DFT results

Calculations on amorphous CaMgSi2O6 with one added Mo atom (total charge 0, sample mean over the set of cells) with r2SCAN (remark: a learned potential made the glass) yield a Bader charge of Mo in the initial-state minimum before the hop of 0.98 e, an initial-state total magnetic moment for migration of 3 Bohr magnetons, a nearest-neighbor distance of Mo in the initial state of migration of 2.00 Å and a lattice strain energy of the amorphous network before the migration jump of 5.28 eV.
Calculations on an extra Mo atom in amorphous Sc2O3 (charge +5, mean over cells' lowest sites) with r2SCAN (remark: a learned potential made the glass) yield a QB(Mo) of 2.58 e and a net spin magnetization of 1 Bohr magnetons.
With r²SCAN on r²SCAN+rVV10 geometries, we obtain for a surface Mo atom (bonded to 10 Mo, and to O of the adsorbate; 0.1 Å above the adsorbate-free surface's top heavy atom) beside intact adsorbed SiMe3(OH) on pristine Mo(110) (adsorbed at a surface density of 0.89 × 10¹⁴ per cm²) a Bader charge on Mo in the ground state of 0.20 e and a Bader charge on Mo in the core-hole state, including the charge of the hole of -0.23 e.
Calculations on the V_S-Ti_Mo complex in 2H-MoS2 [P6_3/mmc, no. 194] (2H polytype, experimental lattice constants, charge state 0) with r2SCAN (remark: the ground state's spin is unsure) yield a Mo Bader charge averaged over 2 atoms located 4.0 Å from the center of the defect of 1.23 e and a S Bader charge averaged over 2 atoms located 4.1 Å from the center of the defect of -0.64 e.
With r²SCAN on r²SCAN+rVV10 geometries, we obtain for a Mo atom (in F4HMoO; bonded to 4 F and O, and to 2 O of the surface) of the adsorbed product of the step O-MoF5* + H2O → O-MoF4(OH)* + HF (earlier: MoF6 binds at O-H and loses F as HF) on a-InGaZnO4 (6.9 OH/nm²) (adsorbed at a surface density of 0.86 × 10¹⁴ per cm²) (remark: one small patch, and a learned potential made the glass; the surface is metastable, as it has a lower form; the product may have lower forms) a Bader charge on Mo in the ground state of 3.02 e.
Calculations on a Mo atom (bonded to 2 O and 2 Cl, and to 2 O of the surface) of intact adsorbed MoO2Cl2 on AlN(10-10), with one OH on each top Al and one H on each top N (coverage 1.08 per nm²) with r²SCAN on r²SCAN+rVV10 geometries (remark: the surface is metastable, as it has a lower form; less sure, as electrons probably drifted into a level that the hole pulls down) yield a Bader charge on Mo in the core-hole state, including the charge of the hole of 2.29 e and an adsorbate's uptake of Bader electrons in response to core ionisation (overstates the charge transfer) of 0.25.
With r²SCAN on r²SCAN+rVV10 geometries, we obtain for a Mo atom (in Cl2MoO2; bonded to 2 O and 2 Cl, and to Br of the surface) of reacted MoO2Cl2 (turned into BrCl2MoO2 (with Br from the slab, on Si)) on Si(100)-(2×1), with one Br on each dimer atom (coverage 0.85 per nm²) (remark: other products may be lower) a Bader charge on Mo in the ground state of 2.37 e.
Calculations on a Mo atom (in ClMoO2; bonded to 2 O and Cl, and to As of the surface) of the adsorbed product of the step MoO2Cl2 → MoO2Cl* + Cl* on pristine InAs(110) (adsorbed at a surface density of 0.64 × 10¹⁴ per cm²) with r²SCAN on r²SCAN+rVV10 geometries (remark: the product may have lower forms; less sure, as electrons probably drifted into a level that the hole pulls down) yield a Bader charge on Mo in the core-hole state, including the charge of the hole of 1.68 e and an adsorbate's uptake of Bader electrons in response to core ionisation (overstates the charge transfer) of 0.97.
With r2SCAN, we obtain for amorphous Ta3N5 with one added Mo atom (charge state +2, ground-state site in each structural model, averaged over models) (remark: a learned potential made the glass) a QB(Mo) of 1.70 e and a net spin magnetization of 0.0 Bohr magnetons.